Simulation summary

- BaMgAg2Al [I-4m2], +0.5% uniaxial strain along [110]: vdW-DF-cx DOS within ~0.2 eV of E_F 0.550 states/eV per atom
- Ru2AlB2 [Cmmm, no. 65]: DFT-PBEsol DOS within ~0.2 eV of E_F 0.334 states/eV per atom
- Hf2CS MAX phase, -2% biaxial strain in the (0001) plane: DFT-PBEsol DOS within ~0.2 eV of E_F 0.163 states/eV per atom, total energy per atom referenced to zero strain 14.03 meV atom⁻¹, half-trace of the in-plane stress tensor (compression negative) -7.646 GPa
- PbTiS3 [Pm-3m]: DFT-PBEsol DOS within ~0.2 eV of E_F 0.324 states/eV per atom